The etch step F2(g) → F (on a further Si) + F (on the site's neighbour Si and the site's own Sn), with the surface's Si-Sn (the named bond) parted (the first reaction of F2 near the Sn-Si back bond of (*Si)2SnF2; once the site has reacted with 1 F2; Sn in place of the reacting Si atom) on Si(100)-(2×1):F with one F per dimer atom (lateral cell size: 1.18 nm²) was studied in rev-vdW-DF2//r2SCAN+rVV10 (remark: not checked against measurements), where its energy change on adsorption of the intact reactant (negative if bound) equals -0.11 eV and its energy of reaction (infinitely separated reactants to product) equals -5.65 eV.
The etch step (*O)SiF3 + HF(g) → *OH + SiF4(g) (HF breaking the last Si-O back bond; once the site has reacted with 2 HF) on a-SiO₂ with a free-OH surface coverage of 1.4 groups/nm² (reacting Si initially has nearest neighbors F at 1.56, 1.57 and 1.58 Å and O at 1.59 Å and loses its bond to the one at 1.59 Å, 1.45 nm² cell) was studied in rev-vdW-DF2//r2SCAN+rVV10 (remark: not checked against measurements; one patch of a glass that a learned potential made; one site of one small amorphous model; the surface is metastable, as it has a lower form), where its energy change on adsorption of the intact reactant (negative if bound) equals -0.44 eV, its overall reaction energy (isolated reactants to isolated products) equals -0.02 eV, its ΔE_rxn (separated reactants → separated products, best site found) equals -0.15 eV, its energy of reaction from infinitely separated reactants to surface-bound products prior to desorption equals -0.19 eV and its energy required to desorb the volatile reaction product equals 0.16 eV.